formula	symmetry	functional	result
orthorhombic As1 Bi1 Ca4 N1	No. 63	r²SCAN+rVV10	DOS at EF with SOC 0.43 per eV per atom
tetragonal Cu1 Pd1 Sn4	No. 140	r2SCAN	DOS at EF with SOC 0.36 per eV per atom
Ag3Au2Br8	P-1	r²SCAN+rVV10	DOS at EF with SOC 0.28 per eV per atom
tetragonal Cu1 O4 Pt1	No. 109	r2SCAN	DOS at EF with SOC 0.23 per eV per atom; SOC-corrected cohesive energy 3.93 eV atom⁻¹
tetragonal Ag1 Pt6 Rh1	No. 123	r2SCAN	DOS at EF with SOC 0.99 per eV per atom
monoclinic Ni1 Pd3 Sn6	No. 14	r2SCAN	DOS at EF with SOC 0.38 per eV per atom
Mn2WSi	P4/mmm	r2SCAN	DOS at EF with SOC 0.25 per eV per atom; SOC-corrected cohesive energy 4.71 eV atom⁻¹
VRh2Pt	P4/mmm	r2SCAN	DOS at EF with SOC 0.83 per eV per atom; SOC-corrected cohesive energy 5.54 eV atom⁻¹
tetragonal Nb1 Pt6 Sc1	No. 123	r2SCAN	DOS at EF with SOC 0.16 per eV per atom; SOC-corrected cohesive energy 6.05 eV atom⁻¹
orthorhombic Au1 Fr1	No. 63	r2SCAN	DOS at EF with SOC 0.013 per eV per atom
cubic Eu1 Na1 Sn1 Tl1	No. 216	r2SCAN	DOS at EF with SOC 0.20 per eV per atom
ThNiIn	P-62m	r2SCAN	DOS at EF with SOC 0.51 per eV per atom
CaPtAuIn2	P4/nmm	r2SCAN	DOS at EF with SOC 0.47 per eV per atom
MnPtGe	Pnma	r2SCAN	DOS at EF with SOC 0.30 per eV per atom
tetragonal Fe1 Pt14 Ti1	No. 123	r2SCAN	DOS at EF with SOC 1.04 per eV per atom; SOC-corrected cohesive energy 5.39 eV atom⁻¹
tetragonal Co1 Ir2 Mn1 Ta2 Zn2	No. 115	r2SCAN	DOS at EF with SOC 0.31 per eV per atom; SOC-corrected cohesive energy 5.24 eV atom⁻¹